Simulation summary

K2HgSiTe4 in I-42m, -0.75% uniaxial strain along [001]
functional: PBEsol
remark: doubtful
hole effective mass mh* harmonically averaged over directions: 0.650 mₑ

RbKNaAs in P63mc, on the lattice of RbKNaSb
functional: vdW-DF2
computed bandgap energy: 0.00 eV

CaSbS3 in R-3
functional: DD-RSH-CAM
computed bandgap energy: 2.96 eV

Ca6SO2I6 in P-31m
functional: SevenNet-l3i5+D3(BJ) (machine-learned potential)
single-crystal elastic constant C44: 6.50 GPa
Poisson's ratio (Voigt–Reuss–Hill average): 0.322

SnSi5 in P2/c
functional: optB88-vdW
computed Eg^dir: 0.460 eV

Ga3Co4Cr in P4/mmm
functional: TASK
net magnetization: 0.52 Bohr magnetons per atom
experimental value: CoCr0.25Ga0.75 (alloy): saturation moment per atom = 0.35 μB (0 K, quenched, bulk magnetic measurements)

Sn4TeS7 in P3m1, +3% equibiaxial strain in (0001), other strain components zero
functional: r²SCAN+D3(BJ)
remark: without LO-TO splitting
ω_max(Γ): 309 cm^-1

SnCu2Sb in P-6m2, at the lattice parameters of Ni2SnSb
functional: AM05
density of states within about 0.2 eV of the Fermi energy: 0.343 states/eV per atom

TiCoMnSi2 in I-4m2
functional: HSE06
remark: doubtful: it includes the strain energy of another functional's geometry
formation energy: -0.33 eV atom⁻¹

TaMo3 in Fm-3m
functional: SCAN
density of states within about 0.2 eV of the Fermi energy: 0.469 states/eV per atom
average Fermi velocity: 7.574 10⁵ m/s

Sn3S in Pmm2, under biaxial strain of +1% in the (001) plane
functional: r2SCAN
largest Sn–ligand distance in the first coordination shell: 3.105 Å
out-of-plane strain normal to (001): -0.797 %

Al4Ga3P6As in R3m
functional: HSE06
formation energy: -0.63 eV atom⁻¹